First-principles data

| crystal | symmetry | experiment | method | cell length a [angstrom] | c-axis lattice parameter [angstrom] | ρ_calc [g/cm³] | average nearest-neighbour interatomic distance [angstrom] | smallest first-neighbour distance of titanium [angstrom] | first-shell Ti bond distance (max.) [angstrom] |
|---|---|---|---|---|---|---|---|---|---|
| Ti2Ag | I4/mmm | a = 2.96, c = 11.85 Å (MoSi2 type (C11b), converted to the accepted unit cell) | r²SCAN | 2.942 | 11.84 | 6.598 | 2.830 | 2.791 | 2.942 |